According to RPBE on r2SCAN geometries, Bi on Ti's site in TiSi2 (Fddd) (remark: not checked against measurements) has a solution energy of Bi relative to bulk Bi and bulk Ti of 5.77 eV. At the rev-vdW-DF2 on r2SCAN+rVV10 geometries level, one N2 molecule in a-Y2O3 (guest in the most stable position of one cell, its centre 1.04 Å from the nearest atom of the empty glass, nearest guest–host pair N–Y at 2.46 Å) (remark: not checked against measurements; a learned potential made the glass; bonds of the glass change) shows an energy of solution from the gas phase (negative if energetically favourable) of 0.34 eV.